formula & symmetry & method & longitudinal speed of sound in a polycrystal [km/s] & transverse speed of sound in a polycrystal [km/s] & elastic Debye temperature [K] \\
\hline
FeCo$_3$Ni$_2$ & #65 & DFT-r2SCAN & 6.015 & 3.121 & 469.3 \\